Simulation summary

At the rev-vdW-DF2 level, the reaction Ru(Me-amd)2(CO)2* → Ru(Me-amd)(CO)2* + Me-amd* on Ru(0001) precovered with 1.3 Me-amd per nm² (1.59 nm² cell, Me-amd: N,N'-dimethylacetamidinate) (remark: the search may have missed a lower arrangement of the layer) shows a stretched Ru-N bond length in the TS geometry (bond breaking) of 3.10 Å, an absolute value of the transition-state imaginary frequency, frozen slab of 59 1/cm, a net atomic Bader charges summed over the adsorbate in the transition state of -1.29 e and a ΔE_ZPE‡ for the forward reaction of -0.03 eV.